DFT results

| Compound | System | Theory | Remark | Result |
|---|---|---|---|---|
| pristine In0.5Ga0.5As(110) | S atom (bonded to 2 H, and to Ga of the surface) of intact adsorbed H2S, coverage 0.69 per nm² | PBEsol ΔSCF on r2SCAN+rVV10 geometries | its lab check passed, but had no case like this; the alloy is an ordered stand-in | S 2p3/2 binding energy (referenced to the vacuum level of the adsorbate-free surface, calibrated to one measured line) 168.28 eV |
| hydroxylated monoclinic HfO2(-111), with 2.3 terminal OH and 2.3 bridging OH per nm² | S atom (in COS; bonded to C, and to Hf of the surface) of reacted COS (turned into CHO2S (with OH from the slab, on Hf)), coverage 0.76 per nm² | r2SCAN ΔSCF on r2SCAN+rVV10 geometries | its lab check passed, but had no case like this; other products may be lower | S 2p3/2 binding energy (referenced to the vacuum level of the adsorbate-free surface, calibrated to one measured line) 167.40 eV |
| hydroxylated α-cristobalite SiO2(101) (single silanols, 4.9 OH/nm²) | S atom (in CoHS; bonded to H and Co; accepting an H bond from O) of the adsorbed product of the step O-Co(C5H5)* + H2S → O-Co(SH)* + CpH (earlier: CoCp2 binds at O-H and loses Cp as CpH), coverage 0.61 per nm² | PBEsol ΔSCF on r2SCAN+rVV10 geometries | its lab check passed, but had no case like this; the product may have lower forms | S 2p3/2 binding energy (referenced to the vacuum level of the adsorbate-free surface, calibrated to one measured line) 167.93 eV |
| bare W(110) slab | S atom (bonded to H and C, and to 2 W of the surface) of intact adsorbed BuSH, coverage 0.88 per nm² | PBEsol ΔSCF on r2SCAN+rVV10 geometries | its lab check passed, but had no case like this; at best metastable, as a reacted form is lower | S 2p3/2 core-level binding energy relative to EF (calibrated against one experimental peak) 164.06 eV |
| SiO2/Si(001) stack (structure 3) | added S atom (bonded to 1 H at 1.34 Å and 1 Si at 2.15 Å with an angle of 92°; 0.5 Å into the amorphous SiO2 from the interface) at a Si dangling bond (backed by three Si, a centre of the Pb family) with added SH (charge 0; 0.3 Å into the amorphous SiO2 from the interface) in a stack | HSE06 ΔSCF | atoms' shifts narrowly missed their lab check; one small model of the interface | S 2p3/2 peak position in binding energy (zero at the Si VBM, one-point experimental calibration) 161.87 eV |
| Ru(0001)-(2×2) with 0.25 ML of O in hcp sites | S atom (bonded to 2 O, and to 2 Ru of the surface) of intact adsorbed SO2, coverage 0.99 per nm² | PBEsol ΔSCF on r2SCAN+rVV10 geometries | - | S 2p3/2 core-level binding energy relative to EF (calibrated against one experimental peak) 164.86 eV |